Simulation summary

[ωB97X-D3(BJ)] gaseous CF3C≡CH⁻, doublet, anion of: 3,3,3-trifluoropropyne (remark: the ion is at best metastable): highest Hirshfeld spin population on one C atom that bears no H = 0.34, integrated spin density on each F atom (Hirshfeld partitioning) = 0.00
[DFT-LDA] anatase TiO2 with 2 Ga for Ti and 1 O vacancy in 8 formula units, lowest arrangement found, stress-free, space group C2/m, the ideal anatase cell's axes a ≤ b, single domain at 0 K and fixed strain (remark: the same calculation in r2SCAN+rVV10 missed its lab check; the anatase cell is probably only metastable): b-axis large-signal dielectric constant κ for a ±1 MV/cm field swing = 24.7, induced polarization ΔP along b at E = 1 MV/cm = 2.09 μC/cm2, energy stored per unit volume in a 1 MV/cm field parallel to b = 1.03 J/cm³
[r2SCAN+rVV10] (110) surface of germanium with every outermost atom terminated by a single hydrogen atom, etch step (*Ge)(*GeH)2GeF + HF(g) + H2O(g) → (*Ge)(*GeH)GeF2 + *GeH2 + H2O(g) (HF breaking the Ge-Ge chain bond, with H2O as the proton's relay), 1.36 nm² surface cell: lower bound for the imaginary wavenumber at the transition state = 731 cm-1
[r2SCAN+rVV10] H-covered Si(001)-2×1 with rebonded SB steps, reaction GeH2(g) + H* → GeH3* (insertion in a surface bond) at a surface Si atom that is rebonded to a step, 4.73 nm² cell: transition-state interatomic distance of the Ge–Si bond made in the reaction = 2.41 Å, transition-state interatomic distance of the Ge–H bond made in the reaction = 1.71 Å, R(Si-H) in the transition-state geometry, bond broken = 1.80 Å, lower bound on ν‡ (imaginary mode, absolute value) = 266 cm-1
[r2SCAN + Landauer transport] interstitial C at the asymmetric 53° (12 -10 -2 3)/(-4 -6 10 13) grain boundary in hcp Ru, number 64 of 123 candidate sites, most stable first, ranked by a machine-learned force field, solute areal density 0.77 nm⁻² (remark: this method missed its lab check on pure metals' clean boundaries): solute-induced increase in specific grain boundary resistance = 0.021 fΩ m², Sharvin-corrected specific resistance = 0.808 fΩ m², mean R for electrons entering the boundary from the (12 -10 -2 3) grain = 52.6 %, mean R for electrons entering the boundary from the (-4 -6 10 13) grain = 59.7 %, specific Landauer conductance (per unit area) = 0.6953 ×10¹⁵ S/m²
[HISS] N vacancy with added O near the interface of SiO2 on the polar faces of GaN, d = 1.3 Å into GaN, interface 1: Ga-polar GaN(0001)/SiO2 (remark: one site in one model; the same calculation in HSE06 missed its lab check): trap energy E_T − E_V for the +1/0 transition, with respect to the GaN valence band = 3.22 eV, trap energy E_T − E_V for the 0/-1 transition, with respect to the GaN valence band = 3.55 eV
[r2SCAN + spin-orbit coupling] MgCu4In (space group #216) (remark: not checked against measurements): total Fermi surface area, summed over both spins = 35.3 Å⁻², average Fermi velocity = 8.31 ×10⁵ m/s, density of states at the Fermi level = 0.434 states/(eV atom)
[r2SCAN-D4//ωB97X-D3(BJ)] gaseous CF3, name: trifluoromethyl radical (remark: not checked against measurements): first vertical ionization energy = 11.08 eV, electron affinity at the fixed neutral geometry = 0.23 eV, first VDE of the corresponding monoanion = 2.66 eV
[scalar-relativistic Hartree-Fock] an isolated pair of neutral Kr and Rh atoms, lowest electronic state found, relative to the separate atoms (remark: not checked against measurements): interatomic potential at 1.3 Å = 52.39 eV, interatomic potential at 1.4 Å = 35.19 eV, interatomic potential at 1.5 Å = 23.96 eV, interatomic potential at 1.6 Å = 16.41 eV, interatomic potential at 1.8 Å = 7.774 eV, interatomic potential at 2 Å = 4.052 eV
[r2SCAN+rVV10] substrate-free film of 14 cation planes cut parallel to (210) from a halite-type MgO crystal (Fm-3m), without adsorbed species (remark: this method missed its lab check): percentage change from bulk in the separation of cation layers 1 and 2 (labelled from the surface inwards, mean of upper and lower faces) = 2.1 %, percentage change from bulk in the separation of cation layers 2 and 3 (labelled from the surface inwards, mean of upper and lower faces) = -21.9 %, percentage change from bulk in the separation of cation layers 3 and 4 (labelled from the surface inwards, mean of upper and lower faces) = 15.7 %, percentage change from bulk in the separation of cation layers 4 and 5 (labelled from the surface inwards, mean of upper and lower faces) = -3.0 %, percentage change from bulk in the separation of cation layers 5 and 6 (labelled from the surface inwards, mean of upper and lower faces) = -0.6 %, percentage change from bulk in the separation of cation layers 6 and 7 (labelled from the surface inwards, mean of upper and lower faces) = 0.4 %
[RPBE ΔSCF on r2SCAN+rVV10 geometries] clean Mo(110) surface, C atom (in C5H4; bonded to H and 2 C, and to 2 Mo of the surface; one of 2 alike) of the adsorbed product of the step C5H5* → C5H4* + H* (earlier: Cp is adsorbed alone), surface concentration Γ = 0.89 nm⁻² (remark: not checked against measurements; the product may have lower forms): core-level C 1s binding-energy shift (relative to C bonded to H and 2 C in gaseous CpH, 1.35 and 1.46 Å from its heavy neighbours, after adding the adsorbate-free surface's work function) = -1.15 eV
[DFT (PBEsol)] rutile TiO2 with 2 Sc for Ti and 2 Ta for Ti in 8 formula units, lowest arrangement found, stress-free, space group Ima2, the ideal rutile cell's axes a ≤ b (remark: not checked against measurements; functionals disagree on whether it's polar; the cell is polar, so this may be a frozen ferroelectric's response; undoped rutile TiO2 comes out much too soft; includes local shifts around the defects): formal-charge ionic polarization = 5.0 μC/cm2